{"compound": "Sn2As3O10", "space_group": "Cm", "method": "r2SCAN", "average nearest-neighbor distance at the 4-coordinate As site [Å]": 1.713}
{"compound": "Ga2AlAs3", "space_group": "Cm, #8", "method": "r2SCAN", "average nearest-neighbor distance at the 4-coordinate As site [Å]": 2.456}